Simulation summary

When a Ga atom (bonded to 4 O at 1.81 to 1.86 Å) in amorphous In-Ga oxide (In:Ga = 1:5) (defect-free, quenched sample 5) is calculated with HSE06 on r2SCAN geometries (remark: such values missed their lab check; a learned potential made the glass; the sign means little, as η is near 1), the ⁷¹Ga quadrupolar coupling constant C_Q is -21.1 MHz. We ran r2SCAN on an O atom (bonded to 4 Zn; 2.93 Å from the defect) at an O vacancy (charge 0; the missing O was bonded to 4 Zn; nearest metals Zn at 1.3 Å, Zn at 1.7 Å, Zn at 1.8 Å, Zn at 2.9 Å and Zn at 3.5 Å) in amorphous gallium-zinc oxide (1:5 Ga:Zn) (remark: not checked against measurements; a learned potential made the glass; with the core hole its sign may differ) and found that its O 1s XPS binding energy shift (initial-state approximation) referenced to the mean of all O sites in the defect-free film is -0.24 eV and its initial-state oxygen 1s core-electron binding energy minus that of the same atom without the defect is -0.07 eV. When fluorine-doped In2O3 (Ia-3) containing 4.8×10²⁰ cm⁻³ of substitutional F_O (1.04% of that sublattice) (periodic dopants in charge state q = 0, undoped lattice parameters from r2SCAN, w/o SOC) is calculated with TASK on r2SCAN geometries (remark: not checked against measurements), the height of the Fermi level above the conduction band bottom in the undoped crystal with the same free-electron density and a uniform neutralising background is 0.761 eV. We ran RPBE//rev-vdW-DF2 on SiH3SiHSiH3(ads) → SiH3SiH(ads) + SiH3(ads) on HfSi(210) (Si termination, cell axes b < c < a) (remark: not checked against measurements; an adsorbate has partly split) and found that its reaction energy relative to isolated adsorbed species, without coadsorbate interactions is -0.08 eV. We ran LAK on r2SCAN geometries on an O atom (of a hydroxyl; neighbours In at 2.13 Å (which has 5 O), Zn at 2.25 Å (4 O), In at 2.28 Å (6 O); H at 1.018 Å; 1.02 Å from the defect) at interstitial H (charge +1; as a hydroxyl; nearest metals In at 2.5 Å, In at 2.6 Å, Zn at 2.7 Å, In at 2.8 Å and Zn at 2.9 Å) in amorphous indium-zinc oxide (2:1 In:Zn) (remark: such values missed their lab check; a learned potential made the glass; the sign means little, as η is near 1) and found that its nuclear quadrupole coupling constant C_Q of ¹⁷O is 3.36 MHz and its asymmetry parameter of the nuclear quadrupole interaction is 0.99. When the O_i–Si_Hf complex in o-HfO2 (space group Pca21, orthorhombic) (charge -2, at a 3-fold site of O, C1 symmetry, local vibrational mode: the 3rd highest of 3 found about its light atoms) is calculated with PBEsol at r2SCAN's lattice (remark: its lab check passed, but had no case like this; may lie within the host's longitudinal optical band), the harmonic vibrational wavenumber is 796 cm⁻¹. When Ta on Ga's site in zinc-blende GaP (space group F-43m) (net spin 0 μB at charge +2 and 1 μB at charge +1) is calculated with HSE06, the offset ΔQ of the potential energy curve minima for charge states +2 and +1 is 1.21 amu^½ Å and the maximum ionic displacement between the +2 and +1 charge states is 0.04 Å. We ran r2SCAN-D4//ωB97X-D3(BJ) on the reactant complex of the gas-phase ligand exchange Ga(C2H5)(CH3)2 + Al(CH3)3 → Ga(CH3)3 + Al(C2H5)(CH3)2 (singlet) (remark: not checked against measurements) and found that its H(298 K) − ΣH(free reactants, 298 K) is -71.4 kJ mol⁻¹.